Simulation summary

Within r2SCAN, Y5Ir2In4 (Pbam) (remark: metallic, and in good metals electrons carry most of the heat) is found to have a B/G of 1.90, a P-wave velocity VP of 4.03 km/s, a shear sound velocity of 2.24 km/s, an average acoustic velocity of 2.50 km/s, a Debye temperature TD of 257 K and a minimum lattice thermal conductivity of 0.57 W m⁻¹ K⁻¹.

Lu3Ni2Ge3 (Cmcm) was studied in r2SCAN (remark: metallic, and in good metals electrons carry most of the heat), where its B/G equals 1.52, its P-wave velocity VP equals 4.58 km/s, its shear sound velocity equals 2.71 km/s, its average acoustic velocity equals 3.00 km/s, its Debye temperature TD equals 342 K and its minimum lattice thermal conductivity equals 0.82 W m⁻¹ K⁻¹.